* Li₂LaCeF₈ (I4̄): r2SCAN+U site moments (Ce) 0.95 μB
* Y₆IrIn₂ (Amm2): r2SCAN site moments (Ir) 0.03 μB, site moments (In) -0.08 μB
* Na₂MnInCl₆ (R3): r2SCAN+U+rVV10 site moments (Mn) 4.43 μB, site moments (In) -0.29 μB
* CsMnP₄O₁₂ (P2₁): r2SCAN+U site moments (Mn) 3.36 μB
* Ag₃ZrBr₈ (R3̄m): r2SCAN+rVV10 site moments (Ag) 0.12 μB
* Rb2SrNpS4 (P2/m): r2SCAN+rVV10 site moments (Np) 2.95 μB
* CoSn₃ (P2₁/m): r2SCAN site moments (Co) 1.01 μB
* Cs₃NpCl₈ (Cc): r2SCAN+U site moments (Np) 2.25 μB
* K3AgF7 (Cm): r2SCAN site moments (Ag) 0.37 μB
* Na₂InPuI₆ (R3): r2SCAN+rVV10 site moments (Pu) 4.94 μB
* RbBa₂Os₃O₁₂ (R3̄m): r2SCAN site moments (Os) 0.13 μB
* MnRhGe (Pnma): r2SCAN site moments (Mn) 3.90 μB, site moments (Rh) 0.18 μB, site moments (Ge) -0.09 μB